Task: estimate the WC result for a (100)-oriented surface of NaLiTe in P4/nmm (11.2-Å-thick slab).
Answer: computed energy gap 1.9 eV

Task: estimate the PBEsol result for La substituting for Sr in Sr2Cu3InSn4 in C222 (1 in 6).
Answer: substitutional energy -0.5 eV

Task: estimate the PBEsol result for a (100)-oriented surface of GdNiO3 in Pnma (8.2-Å-thick slab).
Answer: E_vac − E_CBM 5.5 eV

Task: estimate the MN12-L result for TaAg in Pm-3m.
Answer: 589 nm reflectivity 56.01 %, index of refraction at 589 nm 2.413, k at 589 nm 3.209, index of refraction at 193 nm 2.115 and k at 193 nm 2.149

Q: What does PET-OMat-S (machine-learned potential) give for Fe2Ge in P-62m?
A: The bulk elastic modulus is 121 GPa.

Q: What does r2SCAN give for Ag4Zn in C2/m?
A: The lattice constant a is 9.017 angstrom, the unit-cell parameter b is 4.074 angstrom and the c lattice constant is 6.389 angstrom.

Q: What does HSE06 give for a neutral Ti vacancy (VTi) (site 1 of 2) in HfZr2Ti3N6 in P2/m (24-atom supercell, elemental reference states) (remark: doubtful: it includes the strain energy of another functional's geometry)?
A: The E_f is 2.1 eV.

Task: estimate the MACE-MPA-0 (machine-learned potential) result for CaIr2Al9 in P6/mmm.
Answer: bulk elastic modulus 91 GPa

Q: What does LDA give for a 2D form of NbSe2Cl2 in P-1 (2-layer-thick film)?
A: The E_vac − E_CBM is 4.4 eV.

Q: What does r2SCAN give for neutral Mo on the Ag site (MoAg) in Mo4Pt3Ag in Cmm2 (32-atom supercell, elemental reference states)?
A: The E_f is -1.3 eV.

Q: What does r2SCAN give for Ti2MoRh9 in P4/mmm?
A: The D(E) averaged from about 0.4 eV below to about 0.4 eV above EF is 0.663 states/eV per atom.

Q: What does MGGAC give for HfTi2Si2 in P4/mbm?
A: The D(E) averaged from about 0.2 eV below to about 0.2 eV above EF is 0.692 states/eV per atom.